{"compound": "orthorhombic SiGe", "space_group": "Pnma", "system": "(100) surface plane, 9.8 Å film, hydrogen-capped", "method": "HSE", "electron affinity χ [eV]": 3.46}